First-principles data

Within hybrid DFT (HSE06), Rb3TcO4 (space group I-42m) (-1% axial strain in the [100] direction) is found to have a lattice parameter c of 8.508 angstrom, a density of 4.011 g/cm3, a mean distance to the closest neighbouring atom of 2.176 angstrom, a shortest bond length from Rb to its first coordination sphere of 2.776 angstrom, a d_max from Rb to its first coordination shell of 2.882 angstrom and an avg. transverse strain εT of 0.485 %.

ErCoC (space group P42/mmc) (-1.6% axial strain in the [100] direction) was studied in DFT (PBEsol), where its lattice parameter c equals 6.720 angstrom, its density equals 9.331 g/cm3, its mean distance to the closest neighbouring atom equals 1.997 angstrom, its shortest bond length from C to its first coordination sphere equals 1.761 angstrom, its d_max from C to its first coordination shell equals 1.791 angstrom and its avg. transverse strain εT equals 0.372 %.

Within DFT (r2SCAN), La3Y2LuO9 (space group P3m1) (-1.5% biaxial strain in the (10-10) plane) is found to have a lattice parameter c of 17.60 angstrom, a density of 6.883 g/cm3, a mean distance to the closest neighbouring atom of 2.317 angstrom, a shortest bond length from Y to its first coordination sphere of 2.245 angstrom and an out-of-plane strain normal to (10-10) of 2.186 %.

Within DFT (r2SCAN), CaZnBiSb (space group I4/mmm) (+1% isotropic strain within the (100) plane) is found to have a lattice parameter c of 22.22 angstrom, a density of 6.631 g/cm3, a mean distance to the closest neighbouring atom of 3.013 angstrom, a shortest bond length from Sb to its first coordination sphere of 2.770 angstrom, a d_max from Sb to its first coordination shell of 2.796 angstrom and an out-of-plane strain normal to (100) of -0.640 %.